At the optB86b-vdW level, Ni3Sn4(0001) surface (space group R-3m) (8.7 Å thick layer) (remark: doubtful: it includes the strain energy of another functional's geometry) shows a surface energy of 0.94 J/m2.

At the DFT (PBEsol) level, Ta4Nb3W (space group P4/mmm) shows a density of states within about 0.4 eV of the Fermi level of 1.230 states/eV per atom.

At the DFT (LDA) level, cobalt-site palladium (11-fold site) in Co3Zn2Ge2 (space group R-3m) (sublattice concentration 1/12) shows a density of states within about 0.4 eV of the Fermi level of 0.654 states/eV per atom.

According to DFT (PBEsol), gadolinium ditelluride (space group P4/nmm) (remark: doubtful) has a density of states within about 0.4 eV of the Fermi level of 1.328 states/eV per atom.

At the MEAM (force field) level, Ni3Cu4 (space group C2/m) shows a volume of 11.4 Å³/atom.

At the hybrid DFT (HSE06) level, oxygen-site nitrogen (site 3 of 7) in ordered Ge0.2Si0.8O2 (space group Cm) (sublattice concentration 1/20) shows a substitution energy of 5.38 eV.

At the EAM (force field) level, W3TaMo2Al2 (space group Pmm2) shows a volume of 16.9 Å³/atom.

According to DFT (PBEsol), platinum-site gallium (next to 3 Pt and 3 Te) in Pt2Te3 (space group C2/m) (sublattice concentration 1/12) has a substitution energy of 0.73 eV.

At the rSCAN level, Pb3SeTe2 (space group Pmmn) shows a calculated band gap of 0.83 eV.

According to DFT (PBEsol), gallium-site zinc (8-fold site) in La2Pt4PdGa3 (space group C222) (sublattice concentration 1/9) has a substitution energy of 0.28 eV.

At the DFT (PBEsol) level, FeCoGa(100) surface (space group I4mm) (4.3 Å thick layer) shows a work function of 4.27 eV.

According to DFT (LDA), SrRu2Ge2 (space group I4/mmm) has an energy of formation of -0.50 eV/atom.